Calculated properties

compound	symmetry	case	functional	result
polar orthorhombic HfO2	Pca21	(H_{i}–Ti_{Hf}) defect complex, charge +1, C1 symmetry, atom: the defect's H, with 1 O, 1 Ti and 1 Hf as neighbours	DFT-r2SCAN	distance H···O (to the nearest acceptor that the O-H faces) 1.81 Å; distance O···O (to the nearest acceptor that the O-H faces) 2.62 Å; angle O-H···O (to the nearest acceptor that the O-H faces) 138 degrees
rhombohedral AlLaO3	-	(H_{i}–N_{O}) defect complex, C1-symmetric defect with net charge 0	RPBE at r2SCAN's lattice	distance H···O (to the nearest acceptor that the defect's H faces) 2.01 Å; bond length N-H (at the defect) 1.015 Å
rutile GeO2	P42/mnm	N on O's site next to interstitial H, charge 0, Cs symmetry	RPBE at r2SCAN's lattice	distance H···O (to the nearest acceptor that the defect's H faces) 1.933 Å; bond length N-H (at the defect) 1.025 Å